DFT results

formula, space group, method, remark, ΔEf [eV per atom], experimental value
ordered Ta₂.₅Nb₀.₅Si₂, P4/m, PBEsol, -, -0.62, -
Nb₃SnC, Cmcm, r²SCAN, -, -0.45, -
Sr₂Pb₄TeSe₅, C2, r²SCAN, -, -1.19, -
Li₈Be₄SnGe₃, P4̄3m, PBEsol, -, -0.22, -
Hf₃Sn₅B₄N₄, Cm, AM05, doubtful: it includes the strain energy of another functional's geometry, -0.22, -
WIrRhAl, I4/mmm, HSE06, -, -0.77, -
BaMg6Ag4, P-6m2, PET-OMAD-S (machine-learned potential), -, -0.19, -
hexagonal La₂O₃, -, rSCAN, doubtful: it includes the strain energy of another functional's geometry, -3.76, formation enthalpy -430.5 kcal/mol (298 K)